First-principles data

According to HSE06, Sc2In2Al2GaN7 (No. 8) (remark: doubtful: the cell and its end members may not have kept one structure) has an energy of mixing from Sc2In2Ga3N7 and Sc2In2Al3N7 in the Cm structure of 1.610 meV/atom.